| compound | space group | functional | result |
|---|---|---|---|
| BaVSe4 | P31c, trigonal | r2SCAN meta-GGA | mass per unit volume 5.31 g/cm^3; signed distance to the hull of all other phases (positive above) 5 meV/atom; crystal binding energy relative to isolated atoms 4.04 eV per atom |
| ZnGaAlAs2S | Imm2, orthorhombic | HSE06 hybrid DFT | net magnetization 0.00 μB per atom |